First-principles data

Sr₂RuSnO₆ (I4/m) by HSE06 hybrid DFT => net spin moment 0.20 Bohr magnetons per atom
Sb4S3Se3, sheet, +2% biaxial strain in its plane by DFT (PBEsol) (remark: doubtful) => E_vac − E_CBM 4.64 eV
HfMoCN (P3m1) by DFT (PBEsol) => density of states N(E) averaged over approximately E_F ± 0.2 eV 0.351 states/eV per atom, mean magnitude of the group velocity on the Fermi surface 3.610 10⁵ m/s
zinc-blende AlP (F-43m), +1.6% biaxial strain in the (001) plane by r2SCAN meta-GGA (remark: without LO-TO splitting) => maximum zone-center phonon frequency (no LO-TO splitting) 433 cm⁻¹; vs measured: unstrained AlP (zincblende, F-43m): zone-centre TO phonon = 439.4 cm⁻¹ (single crystal)
Li₂NiW₂O₈ (P1̄), +2% biaxial strain parallel to (010), zero out-of-plane strain by LDA+U => net spin moment 0.15 Bohr magnetons per atom
VNbCO (R3m) by PET-OMAD-S (machine-learned potential) => bulk modulus K 224 GPa
Mn₃FeSn₂O₈ (C2/m) by r2SCAN meta-GGA => net spin moment 0.06 Bohr magnetons per atom
Cs₂AuGaI₆ (P4/mmm) by DFT (PBEsol) (remark: doubtful: it includes the strain energy of another functional's geometry) => formation energy from the elements -1.13 eV atom⁻¹
NbW₂S₆, sheet, +1.2% uniaxial strain along the shortest lattice vector by DFT (PBE) => density of states N(E) averaged over approximately E_F ± 0.2 eV 0.317 states/eV per atom, strain energy 1.637 meV per atom, uniaxial membrane stress (negative in compression) 1.452 N/m
Ir₃Ga (Pm3̄m) by DFT (PBEsol) (remark: without LO-TO splitting) => maximum zone-center phonon frequency (no LO-TO splitting) 200 cm⁻¹
MoWO₆ (P4mm), ε_biax = -2.4% in the (001) plane by DFT (PBE) (remark: without LO-TO splitting) => maximum zone-center phonon frequency (no LO-TO splitting) 1049 cm⁻¹
SnSi₃Ge₄ (Amm2), +2.4% shear deformation between [100] and [001] by GFN1-xTB (tight binding) => strain energy 1.541 meV per atom, shear stress 0.859 GPa
Ru2AsTe (Pmm2) by DFT-LDA => formation energy from the elements 0.09 eV atom⁻¹
Hg₂SbBr (R3m) by PBE+D3(BJ) => volume per atom 35.6 Å^3/atom
ScSbSeTe₂, sheet, uniaxial Δa/a_0 = +1% at fixed transverse dimensions, with a the shortest lattice vector by RPBE => calculated lowest direct bandgap 1.018 eV
NaTl₃Li₄S₄ (P4̄3m) by PET-OMAD-S+D3(BJ) (machine-learned potential) => formation energy from the elements -0.71 eV atom⁻¹
AgCuAl₂ (P2/m), ε_biax = -2.4% in the (001) plane by EAM (force field) (remark: doubtful: it relaxed to a cell whose proportions differ from the given one's by over 8%) => volume per atom 15.2 Å^3/atom
Ni₄GeSi₃ (Pm), ε_biax = -1.2% in the (010) plane by DFT (PBE) (remark: doubtful) => strain energy 1.661 meV per atom
AlLuO₃ (P3m1) by DFT (PBEsol) => calculated electronic band gap 2.65 eV
Pb₃ZrTi₂O₉ (Pm), +2.25% biaxial strain parallel to (001), zero out-of-plane strain by optB88-vdW => calculated lowest direct bandgap 2.284 eV
Ga₅AlP₆ (Pm) by RPBE (remark: doubtful) => average electron effective mass 0.32 m_0
CaPbZrTiO₆ (Pm), ε_biax = +1% in the (010) plane by DFT (PBEsol) (remark: doubtful) => average electron effective mass 1.01 m_0
Na2TaNbO6 (P4/mmm) by DFT (PBEsol) => C33 454.9 GPa, C44 77.76 GPa, Poisson's ratio ν_H in the Hill approximation 0.264, speed of sound (longitudinal, polycrystalline) 7.902 km s⁻¹, transverse wave speed c_T in a polycrystalline solid 4.474 km s⁻¹, θ_D^el 642.0 K
Cu₂ClBr (R3̄m) by DFT (PBEsol) => bulk modulus K 67 GPa